Simulation summary

Calculations on shear displacement of 1/2[1-10] across the (110) slip plane in Ge (germanium) (Fd-3m, cubic) with r²SCAN yield a Burgers vector magnitude of the slip of 4.014 angstrom. Calculations on Al3 cluster adsorbed on monolayer MoS2 (minimum-energy piled-up or vertical arrangement) with r²SCAN+rVV10 (remark: the heaped form may be barely stable, or a saddle) yield a shortest Al-Al bond length in the cluster of 2.61 angstrom, a d_min to surface S of 2.36 angstrom, a total Bader charge of the cluster of 1.63 e, a μ_spin(cluster), Hirshfeld of 0.3 μ_B and an adhesion energy relative to the free cluster frozen in its supported geometry (positive = bound) of 1.41 eV.